tetragonal Ga3Cu3SiSe8 (P-4, #81); r²SCAN shifted to the HSE06 gap; calculated onset energy in excess of the band gap Eg: 0.04 eV; photon energy hν at the 10 per micron onset of direct absorption: 2.79 eV; absorption coefficient at 589 nm from direct transitions: 2.3 per μm; ideal solar cell efficiency for a 0.5 μm thick absorber with direct absorption only: 21.5 %
orthorhombic AgGeTe2 (Pmn2_1, #31); r²SCAN+rVV10; imaginary part of the interband dielectric function at 0.5 eV: 32; imaginary part of the interband dielectric function at 0.75 eV: 18; imaginary part of the interband dielectric function at 1 eV: 12; imaginary part of the interband dielectric function at 1.25 eV: 5.9; imaginary part of the interband dielectric function at 1.5 eV: 3.9; imaginary part of the interband dielectric function at 2 eV: 7.5
monoclinic Pt2PoSe3 (C2/m, #12); r²SCAN+rVV10; electronic density of states at the Fermi level N(EF): 0.10 per eV per atom
tetragonal Al2ZnSc2 (P4/mbm, #127); r²SCAN; ρλ figure of merit along the worst transport axis: 27.8 ×10⁻¹⁶ Ω m²
Ca2YPt4Ga3 (P-4m2); r²SCAN; ωp: 3.21 eV; root-mean-square Fermi velocity: 4.21 ×10⁵ m/s; bulk resistivity × electron mean free path: 21.4 ×10⁻¹⁶ Ω m²; lowest free-carrier plasma energy: 2.90 eV; largest principal plasma frequency: 3.35 eV; resistivity–mean free path product along the best axis: 18.6 ×10⁻¹⁶ Ω m²
orthorhombic SnZnO3 (Pnma, #62); r²SCAN; elastic stiffness constant C11: 349 GPa; elastic stiffness constant C12: 129 GPa; elastic stiffness constant C13: 140 GPa; elastic stiffness constant C22: 300 GPa; elastic stiffness constant C23: 122 GPa; elastic stiffness constant C33: 319 GPa
monoclinic Bi6MgO16S2 (C2, #5); r²SCAN; per-atom electron population of the occupied Bi(6s) states: 1.7; occupied Bi 6s band centre relative to the VBM: -7.93 eV; per-atom electron population of the occupied Bi(6p) states: 1.3; occupied Bi 6p band centre relative to the VBM: -3.17 eV; per-atom electron population of the occupied S(3p) states: 1.2; occupied S 3p band centre relative to the VBM: -6.70 eV
tetragonal Co9CeGe4 (I4/mcm, #140); r²SCAN; electric field gradient Vzz at Ge: -5.80 ×10²¹ V/m²; ηQ(Ge): 0.46; absolute value of eQV_zz/h at the germanium nucleus: 27.5 MHz; highest-frequency Ge NQR line: 4.50 MHz